DFT results

r²SCAN, harmonic run on barium nickel phosphide BaNi₃P₇ (Imm2, No. 44), element: Ba finished: root-mean-square displacement of Ba along one axis at 298 K by r2SCAN = 0.191 Å